DFT results

| formula | space group | system | method | remark | electron effective mass m* [m₀] |
|---|---|---|---|---|---|
| TiSi4C5 | R3m | - | LAK | - | 0.52 |
| lithium titanium iodide (Li2TiI6) | P-31m | - | r2SCAN-L | doubtful | 2.33 |
| zirconium platinum nickel germanide (Zr3Pt2NiGe3) | P3m1 | - | DFT (PBEsol) | - | 1.11 |
| Mg6SeS2Te3 | P31m | +1% biaxial strain in the (0001) plane | TASK | - | 0.31 |
| strontium hafnium titanium oxide (Sr2HfTiO6) | I4/m | +4.5% shear strain between [001] and [110] | hybrid DFT (HSE06) | - | 0.70 |
| B5NPAs3 | Imm2 | - | TASK | - | 0.30 |
| KMg4PAs2 | P4/mmm | at 4 GPa | DFT-LDA | - | 0.35 |
| In2TeSe | P-6m2 | P-6m2 order with 0% unlike pairs | r2SCAN+D3(BJ) | - | 0.12 |
| RbHg2InTe4 | I222 | - | MGGAC | - | 0.29 |
| Sr2Ca2MgCdP4 | Cm | - | DFT (PBEsol) | - | 0.35 |
| Ca3AsBrCl2 | P4/mmm | - | DFT (PBEsol) | - | 0.38 |
| lutetium indium telluride (LuInTe3) | Cmc21 | - | BLYP+D3(BJ) | - | 0.30 |